{"formula": "gaseous SiH3(Me-amd)", "case": "name: (N,N'-dimethylacetamidinato)silane", "xc": "ωB97X-D3(BJ)", "Hirshfeld charge on the Si atom [e]": 0.32, "least positive Hirshfeld charge on one lone H on the central Si [e]": -0.10, "most positive Hirshfeld charge on one lone H on the central Si [e]": -0.08, "Hirshfeld charge on the N,N'-dimethylacetamidinato ligand [e]": -0.06}
{"formula": "gaseous SiMe2(OH)", "case": "name: hydroxodimethylsilicon", "xc": "ωB97X-D3(BJ)", "Hirshfeld charge on the Si atom [e]": 0.32, "least positive Hirshfeld charge on one methyl ligand [e]": -0.09, "most positive Hirshfeld charge on one methyl ligand [e]": -0.08, "Hirshfeld charge on the hydroxo ligand [e]": -0.15, "Hirshfeld spin population on the Si atom": 0.72, "lowest Hirshfeld spin population on one methyl ligand": 0.09}
{"formula": "gaseous SiCpCl⁻", "case": "doublet, rearranged, anion of: chloro(cyclopentadienyl)silicon", "xc": "ωB97X-D3(BJ)", "Hirshfeld charge on the Si atom [e]": -0.17, "Hirshfeld charge on the Cl atom [e]": -0.34, "Hirshfeld spin population on the Si atom": 0.78, "Hirshfeld spin population on the Cl atom": 0.08}
{"formula": "gaseous SiCl(OMe)2⁻", "case": "singlet, anion of: chlorodimethoxosilicon", "xc": "ωB97X-D3(BJ)", "Hirshfeld charge on the Si atom [e]": 0.03, "Hirshfeld charge on the Cl atom [e]": -0.39, "Hirshfeld charge on each methoxo ligand [e]": -0.32}